Calculated properties

- CaAg2O4 (space group I41/a): r²SCAN percent change of axes for 1 percent of volume (a) 0.41, percent change of axes for 1 percent of volume (c) 0.17